Relaxed structures from a DFT study of Te on As's site next to interstitial H in AlAs (F-43m)

They can include metastable forms, forms that only their symmetry keeps from distorting, and reference structures, such as a clean host or a free molecule. Many lattices were held, and may come from another functional. Learned potentials proposed many of the starting structures, and made any amorphous part.

A supercell with the defect (32 Al, 31 As, 1 H and 1 Te atoms), relaxed in r2SCAN:
65
Lattice="0 0 11.3573 0 11.3574 0 -11.3574 0 0" pbc="T T T"
Al -5.687 5.679 0
Al -8.496 8.537 0.005
Al -2.84 8.526 0
Al -5.697 11.336 0.005
As -9.894 1.376 1.327
As -4.276 1.399 1.418
As -7.092 4.256 1.422
As -9.917 7.116 1.417
As -4.273 7.112 1.408
As -1.416 9.931 1.421
As -7.111 9.95 1.445
Te -1.31 4.15 1.529
Al -5.669 2.838 2.841
Al -8.492 5.697 2.836
Al -11.356 8.508 2.841
Al -5.689 8.528 2.837
Al -2.857 11.331 2.835
Al -8.552 0.034 2.879
Al -2.916 5.755 2.917
Al -10.888 2.37 3.308
H -9.924 1.407 4.271
As -7.06 1.421 4.258
As -1.512 1.375 4.302
As -4.276 4.261 4.28
As -9.893 4.352 4.302
As -7.083 7.105 4.263
As -1.422 7.116 4.28
As -9.939 9.899 4.258
As -4.265 9.923 4.262
Al -11.318 0.033 5.646
Al -8.551 2.8 5.646
Al -2.857 2.842 5.704
Al -5.697 5.674 5.701
Al -0.003 5.697 5.704
Al -8.516 8.508 5.681
Al -2.835 8.536 5.701
Al -5.669 11.355 5.681
As -9.939 1.421 7.137
As -4.266 1.416 7.113
As -7.111 4.234 7.086
As -1.417 4.257 7.103
As -9.934 7.104 7.113
As -4.261 7.1 7.099
As -7.1 9.939 7.097
As -1.395 9.95 7.086
Al -5.689 2.841 8.508
Al 0.001 2.838 8.528
Al -8.496 5.674 8.5
Al -2.839 5.679 8.509
Al -5.679 8.518 8.518
Al -0.002 8.528 8.508
Al -2.835 11.336 8.5
Al -8.516 11.355 8.527
As -7.083 1.416 9.931
As -1.422 1.399 9.92
As -9.917 4.261 9.92
As -4.272 4.27 9.924
As -7.098 7.1 9.936
As -1.431 7.112 9.924
As -9.934 9.923 9.93
As -4.261 9.937 9.936
Al -8.493 2.843 11.339
Al -2.916 2.762 11.281
Al -11.28 5.755 11.281
Al -0.003 11.332 11.338

A supercell with the defect (32 Al, 31 As, 1 H and 1 Te atoms), relaxed in HSE06:
65
Lattice="0 0 11.3573 0 11.3574 0 -11.3574 0 0" pbc="T T T"
Al -5.687 5.679 0
Al -8.497 8.536 0.005
Al -2.84 8.526 0
Al -5.697 11.336 0.005
As -9.895 1.377 1.328
As -4.276 1.399 1.417
As -7.092 4.256 1.421
As -9.917 7.115 1.417
As -4.272 7.112 1.408
As -1.417 9.931 1.421
As -7.112 9.951 1.444
Te -1.308 4.147 1.531
Al -5.669 2.838 2.841
Al -8.492 5.697 2.834
Al -11.356 8.508 2.841
Al -5.688 8.528 2.837
Al -2.857 11.331 2.834
Al -8.552 0.033 2.878
Al -2.913 5.753 2.913
Al -10.884 2.366 3.313
H -9.915 1.397 4.281
As -7.063 1.422 4.256
As -1.511 1.376 4.302
As -4.276 4.261 4.279
As -9.894 4.351 4.302
As -7.084 7.105 4.262
As -1.423 7.115 4.279
As -9.94 9.902 4.257
As -4.266 9.924 4.262
Al -11.32 0.033 5.646
Al -8.551 2.802 5.646
Al -2.858 2.843 5.704
Al -5.697 5.674 5.7
Al -0.004 5.697 5.704
Al -8.516 8.509 5.68
Al -2.835 8.536 5.7
Al -5.67 11.356 5.68
As -9.94 1.422 7.134
As -4.266 1.416 7.112
As -7.111 4.235 7.086
As -1.417 4.257 7.104
As -9.934 7.105 7.113
As -4.261 7.1 7.098
As -7.1 9.939 7.096
As -1.395 9.95 7.086
Al -11.356 2.838 8.528
Al -5.688 2.842 8.508
Al -8.497 5.674 8.5
Al -2.839 5.679 8.509
Al -5.679 8.518 8.518
Al -0.003 8.528 8.509
Al -2.835 11.336 8.5
Al -8.516 11.356 8.527
As -7.084 1.416 9.931
As -1.423 1.4 9.921
As -9.918 4.262 9.921
As -4.272 4.271 9.924
As -7.098 7.1 9.936
As -1.432 7.111 9.924
As -9.934 9.924 9.93
As -4.261 9.938 9.936
Al -8.492 2.843 11.338
Al -2.913 2.765 11.283
Al -11.283 5.753 11.283
Al -0.004 11.332 11.338

A supercell with the defect (32 Al, 31 As, 1 H and 1 Te atoms), relaxed in PBEsol:
65
Lattice="0 0 11.3573 0 11.3574 0 -11.3574 0 0" pbc="T T T"
Al -8.495 8.537 0.005
Al -5.698 11.334 0.006
As -9.896 1.378 1.321
As -4.274 1.398 1.417
As -7.085 4.256 1.42
As -9.916 7.113 1.416
As -4.271 7.111 1.406
As -1.415 9.926 1.42
As -7.118 9.957 1.448
Te -1.282 4.121 1.558
Al -5.662 2.839 2.839
Al -8.487 5.697 2.832
Al -5.689 8.529 2.834
Al 0 8.501 2.839
Al -2.857 11.326 2.831
Al -8.56 0.041 2.884
Al -2.908 5.747 2.909
Al -10.888 2.37 3.309
H -9.9 1.386 4.294
As -7.06 1.426 4.253
As -1.517 1.377 4.3
As -4.276 4.263 4.28
As -9.895 4.357 4.3
As -7.082 7.106 4.262
As -1.425 7.115 4.28
As -9.944 9.898 4.253
As -4.267 9.923 4.261
Al -11.314 0.04 5.639
Al -8.559 2.795 5.638
Al -5.67 0 5.678
Al -2.86 2.845 5.706
Al -5.699 5.674 5.703
Al -0.007 5.7 5.706
Al -8.519 8.508 5.678
Al -2.836 8.538 5.702
As -9.944 1.425 7.138
As -4.268 1.417 7.114
As -7.118 4.232 7.081
As -1.417 4.256 7.106
As -9.936 7.107 7.114
As -4.262 7.101 7.098
As -7.104 9.943 7.091
As -1.393 9.956 7.081
Al -8.518 -0.001 8.527
Al -5.69 2.845 8.508
Al -0.001 2.84 8.534
Al -8.496 5.675 8.499
Al -2.841 5.68 8.509
Al -5.682 8.521 8.515
Al -0.006 8.528 8.508
Al -2.836 11.335 8.498
As -7.082 1.416 9.93
As -1.425 1.399 9.921
As -9.917 4.263 9.921
As -4.27 4.272 9.926
As -7.099 7.102 9.935
As -1.433 7.109 9.926
As -9.934 9.921 9.93
As -4.263 9.938 9.935
Al -8.489 2.846 11.336
Al -2.908 2.77 11.29
Al -11.288 5.747 11.29
Al -0.006 11.329 11.335
Al -5.685 5.682 11.354
Al -2.842 8.526 11.354

A supercell with the defect (32 Al, 31 As, 1 H and 1 Te atoms), relaxed in RPBE:
65
Lattice="0 0 11.3573 0 11.3574 0 -11.3574 0 0" pbc="T T T"
Al -8.495 8.538 0.006
Al -5.698 11.334 0.006
As -9.897 1.38 1.318
As -4.274 1.398 1.416
As -7.085 4.256 1.421
As -9.916 7.114 1.416
As -4.27 7.11 1.406
As -1.415 9.927 1.42
As -7.117 9.956 1.45
Te -1.281 4.121 1.558
Al -5.662 2.839 2.839
Al -8.487 5.699 2.831
Al -5.688 8.528 2.834
Al 0 8.502 2.839
Al -2.858 11.326 2.831
Al -8.56 0.042 2.883
Al -2.907 5.746 2.907
Al -10.886 2.367 3.31
H -9.908 1.391 4.288
As -7.057 1.425 4.254
As -1.519 1.377 4.3
As -4.276 4.264 4.28
As -9.897 4.36 4.298
As -7.082 7.106 4.263
As -1.425 7.115 4.279
As -9.943 9.897 4.254
As -4.266 9.922 4.263
Al -11.315 0.039 5.64
Al -8.56 2.796 5.637
Al -5.669 0 5.679
Al -2.861 2.846 5.707
Al -5.699 5.674 5.702
Al -0.007 5.701 5.706
Al -8.518 8.508 5.68
Al -2.836 8.538 5.702
As -9.943 1.425 7.139
As -4.267 1.416 7.114
As -7.118 4.23 7.081
As -1.417 4.256 7.106
As -9.935 7.106 7.115
As -4.262 7.101 7.098
As -7.103 9.942 7.093
As -1.392 9.955 7.082
Al -8.517 -0.001 8.527
Al -5.689 2.845 8.508
Al -0.001 2.841 8.533
Al -8.496 5.675 8.499
Al -2.841 5.68 8.508
Al -5.681 8.52 8.516
Al -0.006 8.526 8.51
Al -2.836 11.334 8.499
As -7.081 1.416 9.93
As -1.425 1.4 9.92
As -9.918 4.264 9.921
As -4.27 4.273 9.926
As -7.099 7.102 9.935
As -1.435 7.108 9.927
As -9.934 9.921 9.93
As -4.262 9.938 9.936
Al -8.488 2.848 11.335
Al -2.907 2.772 11.29
Al -11.29 5.746 11.291
Al -0.007 11.329 11.334
Al -5.686 5.682 11.354
Al -2.842 8.527 11.355
